CuInP2S6-type monolayer of CuGaP2S6 in its polar form, polar form with dipole up, applied vertical field D/ε0, positive upward, atoms fixed / r2SCAN+rVV10 (remark: not checked against measurements) / out-of-plane electronic polarizability per area over ε0 (slope of the potential step against the field) 5.03 Å